| formula | symmetry | theory | arithmetic mean of the Voigt and Reuss shear moduli [GPa] | VRH-averaged elastic modulus E [GPa] | C11 [GPa] | C12 [GPa] | C13 [GPa] |
|---|---|---|---|---|---|---|---|
| MgCdBe<sub>2</sub>Te<sub>4</sub> | P3m1 | r2SCAN | 19.77 | 51.88 | 71.48 | 29.45 | 27.33 |